{"compound": "beta-Si3N4", "system": "Ti on the Si site adjacent to a missing N atom, 3-coordinate N site, mean N–Si bond length 1.73 Å, spin-only moments 0 μB (charge +1) and 1 μB (charge 0)", "method": "DD-r2SCAN", "mass-weighted displacement ΔQ between the charge states (+1/0) [amu^½ Å]": 1.42, "largest displacement of an atom between the charge states (+1/0) [Å]": 0.17}
{"compound": "HfSiO4", "space_group": "I4_1/amd", "system": "Zn on the Hf site, total magnetic moment 2 μB for q = +2 and 1 μB for q = +1", "method": "HISS", "remark": "the same atoms are lower as another defect", "mass-weighted displacement ΔQ between the charge states (+2/+1) [amu^½ Å]": 3.35, "largest displacement of an atom between the charge states (+2/+1) [Å]": 0.28}
{"compound": "O vacancy near the monoclinic-ZrO2(001)/amorphous-SiO2 interface", "system": "a-SiO2 side, 1.9 Å from interface 2, site with 2 Si nearest neighbors", "method": "HSE", "remark": "one site in one model; a metastable level; not converged with the cell's size; this method missed its lab check; includes rebonding", "mass-weighted displacement ΔQ between the charge states (+2/+1) [amu^½ Å]": 21.0}
{"compound": "diamond cubic Si", "space_group": "Fd-3m", "system": "substitutional As dopant adjacent to a substitutional Pt dopant, total magnetic moment 1 μB for q = 0 and 2 μB for q = -1", "method": "DD-r2SCAN", "remark": "the spin is unsure", "mass-weighted displacement ΔQ between the charge states (0/-1) [amu^½ Å]": 1.52, "largest displacement of an atom between the charge states (0/-1) [Å]": 0.09}
{"compound": "W_Ga defect near the interface between amorphous HfO2 and the amorphous InGa3Zn2O8 beneath it", "system": "a-InGa3Zn2O8 side, 0.9 Å from interface 2, site with 4 O nearest neighbors", "method": "HSE", "remark": "one site in one model; one charge is only metastable; the glass itself may hold the carrier; includes a wider rearrangement of the stack; includes rebonding", "mass-weighted displacement ΔQ between the charge states (+2/0) [amu^½ Å]": 18.4}
{"compound": "ZrHfO4", "space_group": "Pc", "system": "N interstitial, net spin moment: 1 μB for charge +4, 0 μB for charge +3, metastable defect configuration for charge +3", "method": "r²SCAN", "remark": "one charge is never the lowest (negative U); one charge would lose its carrier to a band", "mass-weighted displacement ΔQ between the charge states (+4/+3) [amu^½ Å]": 2.97, "largest displacement of an atom between the charge states (+4/+3) [Å]": 0.39}
{"compound": "rutile SnO2", "system": "Zn on the Sn site, total magnetic moment 3 μB for q = +1 and 2 μB for q = 0", "method": "HISS", "remark": "the same atoms are lower as another defect", "mass-weighted displacement ΔQ between the charge states (+1/0) [amu^½ Å]": 3.59, "largest displacement of an atom between the charge states (+1/0) [Å]": 0.29}
{"compound": "C", "space_group": "Fd-3m", "system": "N on C's site, net spin 1 μB at charge 0 and 0 μB at charge -1", "method": "HISS", "mass-weighted displacement ΔQ between the charge states (0/-1) [amu^½ Å]": 0.61, "largest displacement of an atom between the charge states (0/-1) [Å]": 0.14}
{"compound": "wurtzite GaN", "space_group": "P63mc", "system": "Al on Ga's site next to Li on Ga's site, net spin 2 μB at charge 0 and 1 μB at charge -1", "method": "r²SCAN", "mass-weighted displacement ΔQ between the charge states (0/-1) [amu^½ Å]": 0.92, "largest displacement of an atom between the charge states (0/-1) [Å]": 0.11}
{"compound": "cubic In2O3", "system": "N on the O site adjacent to the H interstitial, net spin moment: 1 μB for charge +3, 0 μB for charge +2, metastable defect configuration for charge +2", "method": "DD-r2SCAN", "remark": "it has rearranged away from the named sites; one charge is never the lowest (negative U); the pair isn't bound at some charges", "mass-weighted displacement ΔQ between the charge states (+3/+2) [amu^½ Å]": 3.84, "largest displacement of an atom between the charge states (+3/+2) [Å]": 0.36}
{"compound": "alpha-quartz SiO2", "space_group": "P3221", "system": "N on O's site next to interstitial F, net spin 1 μB at charge +1 and 0 μB at charge 0", "method": "DD-r2SCAN", "mass-weighted displacement ΔQ between the charge states (+1/0) [amu^½ Å]": 2.01, "largest displacement of an atom between the charge states (+1/0) [Å]": 0.18}
{"compound": "monoclinic HfO2", "space_group": "P2_1/c", "system": "Mg on the Hf site adjacent to a missing O atom, 3-coordinate O site, mean O–Hf bond length 2.08 Å, spin-only moments 0 μB (charge 0) and 1 μB (charge -1), charge 0 in a higher-lying local minimum", "method": "r²SCAN", "mass-weighted displacement ΔQ between the charge states (0/-1) [amu^½ Å]": 3.26, "largest displacement of an atom between the charge states (0/-1) [Å]": 0.16}